First-principles data

With r2SCAN, we obtain for BaCuRuAs2 (I-4m2) (+1% biaxial strain in the (001) plane) an out-of-plane strain normal to (001) of -1.179 %.
With PBE, we obtain for WMoO6 (P4mm, no. 99) (biaxially strained by +1.2% in the (001) plane) an out-of-plane strain normal to (001) of -1.348 %.
With PBE, we obtain for Pb3S2Se (I4/mmm, no. 139) (biaxially strained by +1.6% in the (001) plane) an out-of-plane strain normal to (001) of -0.387 %.
Calculations on rutile SnO2 (P42/mnm) (+3% biaxial strain in the (001) plane) with PBEsol yield an out-of-plane strain normal to (001) of -1.881 %.
With PBE, we obtain for Nb3MoCo12 (P4/mmm, no. 123) (biaxially strained by +1% in the (001) plane) an out-of-plane strain normal to (001) of -0.899 %.
Calculations on Hf2CN (P4/mmm) (-0.8% biaxial strain in the (001) plane) with PBEsol yield an out-of-plane strain normal to (001) of 0.298 %.
With PBE, we obtain for TaW4GeSi9 (I4mm) (-0.5% biaxial strain in the (001) plane) an out-of-plane strain normal to (001) of 0.200 %.
Calculations on Cd2ZnS2Se (I-4m2) (-0.5% biaxial strain in the (001) plane) with PBEsol yield an out-of-plane strain normal to (001) of 0.682 %.
With PBEsol, we obtain for TiTaN2 (P4/mmm, no. 123) (biaxially strained by +3% in the (001) plane) an out-of-plane strain normal to (001) of -0.938 %.
With PBEsol, we obtain for tetragonal Ru2Si3 (P-4c2) (+1.5% biaxial strain in the (001) plane) an out-of-plane strain normal to (001) of -1.209 %.
With r2SCAN, we obtain for MnPt5Ni6 (P4/mmm, no. 123) (biaxially strained by +1% in the (001) plane) an out-of-plane strain normal to (001) of -1.518 %.
With PBEsol, we obtain for Cd2SeTe (P-4m2, no. 115) (biaxially strained by -2.4% in the (001) plane) an out-of-plane strain normal to (001) of 3.338 %.
Calculations on cobalt(II) fluoride (P4_2/mnm, no. 136) (biaxially strained by -3% in the (001) plane) with PBEsol yield an out-of-plane strain normal to (001) of 2.978 %.
With PBE, we obtain for AgAl3 (P4/mmm, no. 123) (biaxially strained by -3% in the (001) plane) an out-of-plane strain normal to (001) of 1.740 %.
Calculations on CeLaCo2Si2 (P4mm, no. 99) (biaxially strained by +1% in the (001) plane) with PBEsol yield an out-of-plane strain normal to (001) of -1.144 %.
Calculations on Zr2TiMoN4 (I-4m2) (+2% biaxial strain in the (001) plane) with r2SCAN yield an out-of-plane strain normal to (001) of -0.815 %.